| crystal | symmetry | theory | result |
|---|---|---|---|
| ZnLa2O2 | I4/mmm, tetragonal | r2SCAN | surface energy of the lowest termination of the easiest face 0.54 J/m²; work function of the lowest termination of the easiest face 3.29 eV |
| ordered FeGa0.2Al0.8 | P4/mmm, tetragonal | r2SCAN | surface energy of the lowest termination of the easiest face 1.50 J/m²; work function of the lowest termination of the easiest face 4.79 eV |
| h-RuScSi | - | r2SCAN+rVV10 | surface energy of the lowest termination of the easiest face 2.16 J/m²; work function of the lowest termination of the easiest face 2.86 eV |
| La10Si8O3 | P6/mmm | r2SCAN | surface energy of the lowest termination of the easiest face 0.76 J/m² |
| NiSc4Te | Pnma, orthorhombic | r2SCAN+rVV10 | surface energy of the lowest termination of the easiest face 0.94 J/m²; work function of the lowest termination of the easiest face 4.21 eV |
| ZrFe3Ge2 | P6/mmm | r2SCAN | surface energy of the lowest termination of the easiest face 1.29 J/m²; work function of the lowest termination of the easiest face 4.62 eV |
| BiLa2O2 | I4/mmm, tetragonal | r2SCAN | surface energy of the lowest termination of the easiest face 0.72 J/m² |
| NiFe4 | I4/m, tetragonal | r2SCAN | surface energy of the lowest termination of the easiest face 2.37 J/m²; work function of the lowest termination of the easiest face 4.78 eV |
| PdScSi | Pnma, orthorhombic | r2SCAN+rVV10 | surface energy of the lowest termination of the easiest face 1.68 J/m²; work function of the lowest termination of the easiest face 3.51 eV |
| ScRuGe | P-62m | r2SCAN | surface energy of the lowest termination of the easiest face 1.55 J/m² |
| HfZrGe4 | Amm2 | PBEsol | surface energy of the lowest termination of the easiest face 1.33 J/m² |
| Hf2SiAs3 | P-4m2, tetragonal | r2SCAN | surface energy of the lowest termination of the easiest face 0.76 J/m²; work function of the lowest termination of the easiest face 4.88 eV |